Np3 P4 Zr1 [Cmmm] by r2SCAN => heat of formation -1.6 eV/atom
Na2LiBr3 [C2/m] by r2SCAN+rVV10 => average volume per atom 24 Å3/atom
K3InF4 [Pmn21] by r2SCAN + spin-orbit coupling => SOC-induced valence-band spin splitting 0.00 meV, spin splitting of the conduction band 9 meV, spin-splitting parameter α of the conduction band 0.17 eV Å
Hg1 Se2 Zn1 [Pmn21] by r2SCAN+rVV10 => conduction-band effective mass 0.06 mₑ
K3 Te4 V1 [I-43m] by r2SCAN+rVV10 => ΔE(VB1–VB2) 0.00 eV
PbInCl3 [R-3] by r2SCAN+rVV10 shifted to the HSE06 gap => real part of the refractive index at 589 nm with the electric field perpendicular to c 2.23, index of refraction for c-polarized light (589 nm) 2.38
Ga2ZrF6 [C2/m] by r2SCAN+rVV10 => average volume per atom 17 Å3/atom
Cl1 Eu1 O3 Te1 [Pnma] by r2SCAN => occupation n_5p per Te atom 1.9, occupied Te 5p band centre relative to the VBM -3.84 eV, occupation n_3p per Cl atom 5.5, occupied Cl 3p band centre relative to the VBM -1.48 eV, occupation n_2p per O atom 4.9, occupied O 2p band centre relative to the VBM -2.22 eV